Crystal, Symmetry, Case, Theory, Remark, Result
amorphous HfO2/amorphous In3GaZn2O8 heterostructure, -, In atom (bonded to 5 O at 2.08 to 2.20 Å; 2.2 Å from the defect's centre; 2.4 Å into the amorphous In3GaZn2O8 from the interface) at an O vacancy (charge 0; 1.6 Å into the amorphous In3GaZn2O8 from the interface) in a stack, HSE06, one small model of the interface, intrinsic-atomic-orbital (IAO) charge of In (ground state) 0.93 e
interstitial H at the metastable form of the coincidence interface of RuAl(110) with O-terminated α-quartz SiO2(0001), -, "1 solute per 1.26 nm², 10:6 surface unit cell match, twist angle 0°, SiO2 strain 1.1% and -1%", r2SCAN, "not checked against measurements; an idealized interface, with no sites tried inside the SiO2; the partner has distorted; the clean interface may be only metastable; may not be fully relaxed; the host has moments that may be an artifact; the interface was relaxed in a higher electronic state", segregation energy from an interstitial site in bulk RuAl (negative if bound) (most stable site) -1.17 eV
gaseous GaI3, -, -, ωB97M-V//r2SCAN+rVV10, only r2SCAN+rVV10 has a lab check's verdict, "dimerisation energy (per dimer, negative if bound) -0.79 eV"
the gas-phase dissociation Fe(CO)3(CNMe)⁺ → Fe(CO)2(CNMe) + CO⁺, -, CNMe: methyl isocyanide, ωB97M-V//ωB97X-D3(BJ), not checked against measurements; the double hybrid and the other functionals disagree; a ground state's spin is unsure, dissociation energy at 0 K 9.38 eV
"In-Ga-Zn oxide (amorphous, 1:3:2 metal atomic ratio)", -, "In atom (bonded to 5 O; to 6 O without the defect; 2.59 Å from the defect) at an O vacancy (charge 0; the missing O was bonded to 3 In and 1 Ga; nearest metals Ga at 1.7 Å, In at 2.2 Å, In at 2.5 Å, In at 2.6 Å and Zn at 3.1 Å)", r2SCAN, not checked against measurements; a learned potential made the glass; with the core hole its sign may differ, initial-state In 1s binding-energy shift (relative to its element's mean in the defect-free film) -0.05 eV; initial-state In 1s binding-energy shift (relative to the same atom without the defect) 0.13 eV
gaseous Pd(CO)3, -, name: tricarbonylpalladium, ωB97X-D3(BJ), -, Hirshfeld charge on the Pd atom 0.34 e; Hirshfeld charge on each carbonyl ligand -0.11 e
reaction Rh(acac)3* → Rh(CH3C(O)CHC(CH2)O)(acac)2* + H* on Rh(111) precovered with 15.9 Si per nm², -, "1.57 nm² cell, acac: acetylacetonate", optB88-vdW//rev-vdW-DF2, the same calculation in rev-vdW-DF2 missed its lab check on clean surfaces' barriers, activation barrier from the adsorbed reactant 1.62 eV; reverse activation barrier from the separately adsorbed products 3.04 eV; energy of the transition state relative to the gas-phase reactant 0.77 eV
"In-Ga-Zn oxide (amorphous, 4:1:1 metal atomic ratio)", -, "O atom (bonded to 3 In and 1 Zn at 1.96 to 2.20 Å), quenched sample no. 4, free of defects", r2SCAN with semicore states, such values missed their lab check; a learned potential made the glass, quadrupole coupling C_Q of ¹⁷O -1.66 MHz
cubic BAs, F-43m, "Na_i, charge state +1, free-carrier scattering neglected", HSE06 (partly with r2SCAN force constants) + T-matrix and Boltzmann transport, the same calculation in r2SCAN missed its lab check on dopants that give free carriers, lattice thermal conductivity at 300 K (1e17 defects/cm³) 1580 W/(m K); lattice thermal conductivity at 300 K (1e18 defects/cm³) 1300 W/(m K); lattice thermal conductivity at 300 K (1e19 defects/cm³) 585 W/(m K); lattice thermal conductivity at 300 K (1e20 defects/cm³) 187 W/(m K); lattice thermal conductivity at 300 K (1e21 defects/cm³) 77.6 W/(m K)
"(2,4-dimethylpentadienyl)(ethylcyclopentadienyl)ruthenium adsorbed on hydroxylated monoclinic HfO2(-111), with 2.3 terminal OH and 2.3 bridging OH per nm²", -, "adsorbed as the whole molecule, 0.76 per square nanometre", r2SCAN+rVV10, -, net Bader charge on the adsorbate 0.04 e; vacuum level shift on adsorption -0.77 eV
O_i in amorphous InGaZnO4 with a low mass density of 5.53 g/cm³, -, "at a site where it rests at charge 0 as a peroxide ion, with O bonded to Zn at 2.00 Å, Ga at 2.05 Å, In at 2.38 Å, and O bonded to Zn at 1.97 Å, Zn at 2.11 Å", HSE06 (relaxed in HSE06), "a learned potential made the glass; not checked against measurements, and a related check on crystals missed; one site in one model; includes a lasting rearrangement of the glass", transition level below conduction band (-1/-2) 1.46 eV; transition level above valence band (0/-2) 1.58 eV; transition level above valence band (-1/-2) 1.22 eV
"antipolar o-ZrO2 (001) film (Pbca, freestanding, 4 cation layers thick)", -, "indexed with a = 10.1 Å, b = 5.3 Å, c = 5.1 Å, no adsorbates", one-shot HSE06 on r2SCAN+rVV10 orbitals and geometries, not checked against measurements; it may have no barrier to the lower form; only metastable; the k-mesh can miss a band edge, "electron affinity (from the bulk band edge, mean of both faces) 2.49 eV"
one sulfur atom incorporated on the iridium sublattice of IrSi at 0.8 Å below the silicon-terminated (011) face, -, "sulfur atom shifts off its nominal site on relaxing, crystal axes b < a < c", BEEF-vdW on rescaled rev-vdW-DF2 geometries, the same calculation in rev-vdW-DF2 missed its lab check on pure metals, "substitution energy (S taken from gaseous H2S minus H2, Ir returned to solid Ir) 0.61 eV"
a (001) superlattice of anatase TiO2 and SiO2, -, "3 and 1 cation planes in turn, stress-free, space group C2", r2SCAN+rVV10, not checked against measurements, effective coordination number of Si 5.8; largest displacement of Si from its ideal site 0.09 Å; largest displacement of O from its ideal site 0.47 Å
conversion of the adsorbed amidinate complex Al(Me-amd)Cl2 to surface-bound Al(Me-amd)Cl and Cl species on RhAl(110) terminated by a mixed aluminum–rhodium layer, -, "Me-amd: N,N'-dimethylacetamidinate", harmonic transition-state theory on RPBE//rev-vdW-DF2, -, "log10 of the forward rate constant in s⁻¹ (200 °C) 12.6; log10 of the forward rate constant in s⁻¹ (300 °C) 12.7; log10 of the forward rate constant in s⁻¹ (400 °C) 12.8; log10 of the backward rate constant in s⁻¹ (300 °C, per site at unit coverages) 7.7; log10 of the reaction probability per collision from the gas (300 °C) -9.2"
Mo monomer on Cu(111), -, unreacted with the surface, PBEsol, the same calculation in r2SCAN+rVV10 missed its lab check, binding energy against the free atom (positive if bound) 2.87 eV
α-cristobalite SiO2(101) surface with a single-silanol density of 4.9 nm⁻², -, "reaction O-TaCl4* + NH3 → O-TaCl3(NH2)* + HCl (co-reactant's ligand exchange; following O-H* + TaCl5 → O-TaCl4* + HCl; the grafted Ta is bonded to one O and one OH of the surface), A = 1.63 nm² per surface cell", transition-state theory on RPBE//r2SCAN+rVV10, r2SCAN+rVV10 missed its lab check on barriers; the products lie above the transition state, "log10 of the rate of crossing the barrier in s⁻¹ (from the gas at 1 Torr, per free site, 400 °C) 0.1; log10 of the rate constant of crossing the barrier in s⁻¹ (from the adsorbed state, 100 °C) -5.8; log10 of the rate constant of crossing the barrier in s⁻¹ (from the adsorbed state, 200 °C) -2.0; log10 of the rate constant of crossing the barrier in s⁻¹ (from the adsorbed state, 300 °C) 0.5; log10 of the rate constant of crossing the barrier in s⁻¹ (from the adsorbed state, 400 °C) 2.2"
gas-phase ion-pair formation e⁻ + AlMe2(dmae) → AlMe(dmae)⁺ + CH3⁻ + e⁻, -, dmae: 2-dimethylaminoethoxo, PBE0-D3(BJ)//ωB97X-D3(BJ), not checked against measurements, thermochemical threshold energy at 0 K 8.56 eV
Si-terminated hexagonal MoSi2(10-11) with an adsorbed layer of (CH3)3CN, -, in-plane cell area 1.07 nm², optB88-vdW//rev-vdW-DF2, "not checked against measurements; the surface itself rearranges; a forced packing, past saturation", "mean formation energy per adsorbate (4.7 per nm², against CH4(g), NH3(g) and H2(g)) 2.68 eV"
gaseous AsO2I, -, name: iododioxoarsenic, PBE0-D3(BJ)//ωB97X-D3(BJ), not checked against measurements, vertical ionization energy 10.81 eV; adiabatic ionization energy 10.71 eV; adiabatic electron affinity 3.10 eV
orthorhombic Rh2Si, Pnma, Rh_i, LAK + defect scattering theory, not checked against measurements; a host atom left its site as it relaxed; may depend on the cell's size; another form has nearly the same energy, residual resistivity in the dilute limit (averaged over directions) 106 μΩ cm per at.%
clean Ru(0001) surface, -, "reaction Hf(NMe2)4 → Hf(NMe2)3* + NMe2* (Hf(NMe2)4 = tetrakis(dimethylamido)hafnium) at a full inhibitor layer of CF3COOH (bound by CF3COOH → C2O2F3* + ½ H2; 6.3 per nm²), 1.57 nm² periodic slab, gas held at 10 Pa", transition-state theory on optB88-vdW//r2SCAN+rVV10, "not checked against measurements; from a constrained structure, not a true saddle; its electronic state is in doubt; the adsorbed precursor is ionized, so this holds only at about one per cell; the final products' energy is unknown; the inhibitors move aside, over an unknown barrier; with estimated vibrations", "log10 of the net rate per site in s⁻¹, ignoring competing reactions (150 °C) -68.1; log10 of the net rate per site in s⁻¹, ignoring competing reactions (250 °C) -56.4; log10 of the net rate per site in s⁻¹, ignoring competing reactions (350 °C) -48.4"
antipolar orthorhombic Pbca Hf0.5Zr0.5O2 with a gallium cation fraction of 18.8% and a compensating oxygen-vacancy concentration of 4.69% of O sites, -, "0 GPa, Hf13Zr13Ga6O61 quasirandom supercell, single configuration", PBEsol, not checked against measurements, energy relative to the polar Pca21 phase -7.7 meV per formula unit
the gas-phase dissociative electron attachment e⁻ + [TaF5]2 → TaF5⁻ + TaF5, -, -, B2GP-PLYP-D3(BJ)//ωB97X-D3(BJ), not checked against measurements, thermochemical threshold energy at 0 K 0.21 eV